orthorhombic ordered AlP0.25As0.75 (Pmm2), -0.8% isotropic strain within the (001) plane | PBEsol | volume 22 Å³ per atom
FeSe, ultrathin sheet, under an in-plane biaxial strain of -0.8% | PBEsol (remark: doubtful; without LO-TO splitting) | highest zone-center phonon frequency 352 cm⁻¹
cubic NbPbO3 (Pm-3m) | PET-OMAD-S (machine-learned potential) | bulk modulus 177 GPa
zinc-blende BeO | RPBE (remark: without LO-TO splitting) | highest zone-center phonon frequency 679 cm⁻¹ [measured: BeO (bromellite, P63mc): highest zone-centre phonon 1097 cm⁻¹ (Raman)]